Simulation summary

Crystal  Case  Functional  d(C–H) at the transition state for the bond being cleaved [Å]  Modulus of the imaginary harmonic frequency of the transition structure on a rigid slab [cm^-1]  net Bader charge on the adsorbate in the activated complex [e]  ZPE correction to Ea,fwd [eV]
reaction cyclo[C(CH2CH3)CH2CHCHCHCH]* → PhEt* + H* on Ru(0001)  PhEt: ethylbenzene  rev-vdW-DF2  1.66  849  -0.40  -0.12
C2H5* → C2H4* + H* on Ir(211)  -  rev-vdW-DF2  1.48  807  -0.02  -0.09
cyclo[CCCH2CH2CHCHCH2CH]* → cyclo[CCCH2CHCHCHCH2CH]* + H* on Rh(211)  -  rev-vdW-DF2  1.36  431  -0.36  -0.16
the reaction CHOH* → COH* + H* on Mo(111)  -  rev-vdW-DF2  1.39  658  -1.08  -0.15